Crystal; Space group; System; observed; Theory; Result
ZrIrPdAl; F-43m; -; -; mBEEF; average volume per atom 15.9 Å³ per atom
Zn6Te5S; Cm; -; -; PBEsol+D3; calculated band gap 0.81 eV
IrRu3; Pmmm; -; -; PBEsol; "electron-phonon interaction constant lambda 0.606; average distance an electron travels between collisions at 300 K 6.028 nm"
ordered Sn0.5Si0.125Ge0.375; Cm; [001] axis strained by +1%, remaining dimensions unchanged; -; PBEsol+D3(BJ); "strain energy 0.883 meV/atom; stress along the uniaxial loading direction (positive for tension) 0.908 GPa"
HgB2C8N8; P-3m1; (0001) in-plane biaxial strain of +3%, no out-of-plane cell relaxation; -; HSE06+D3; calculated band gap 6.58 eV
V3Pd4; P6/mmm; -; -; r2SCAN+SOC; calculated band gap 0.00 eV
rhombohedral graphite (C); R-3m; under an applied pressure of 3 GPa; "C (graphite β, rhombohedral, R-3m) at ambient pressure: a = 2.461, c = 10.061 Å (hexagonal axes); C (phase not stated) at ambient pressure: density = 3.52 g/cm³ (denser of two forms listed)"; r2SCAN+rVV10; "cell length a 2.452 Å; lattice parameter c 9.464 Å; mass per unit volume 2.429 g cm⁻³; average nearest-neighbor distance 1.415 Å; minimum distance from C to its nearest neighbors 1.415 Å; maximum first-shell bond length around carbon 1.415 Å"
ScCoNiB2; I-4m2; -; -; HSE06; bulk modulus 218 GPa
ZrRuZnIn; F-43m; -; -; SevenNet-l3i5 (machine-learned potential); lowest zone-center optical phonon frequency (negative if imaginary) 88.07 cm-1
ordered TiNbSe0.5S0.5; Imma; shear strain of +3.38% between the [010] and [001] directions; -; HSE12s; calculated band gap 0.00 eV
BaAgSi3; I4mm; -; -; mBEEF; average volume per atom 20.7 Å³ per atom
BaCaBeSb2; Cmc2_1; (100) in-plane biaxial strain of +0.8%; -; PBEsol; "strain energy 0.810 meV/atom; avg. in-plane stress (+ = tension) 0.557 GPa"